Computed values

| Crystal | System | Theory | Remark | Average bond length d_avg between surface OH and its 2 coordinating cations [Å] | Mean Bader charge of surface μ_2-OH [e] | Mean q_Bader of H2O at the surface (cation coordination number 0) [e] | Average metal–H2O bond length of surface μ_1-H2O [Å] | Average Bader charge per surface H2O with 1 cation neighbor [e] |
|---|---|---|---|---|---|---|---|---|
| free-standing (210)-cut slab of Pbca TiO2 (brookite) containing 4 layers of metal atoms | indexed with a = 9.2 Å, b = 5.4 Å, c = 5.1 Å, coverage of 7 H2O per 73 Å² on each surface | r2SCAN+rVV10 | not checked against measurements | 1.98 | -0.60 | 0.01 | 2.16 | 0.03 |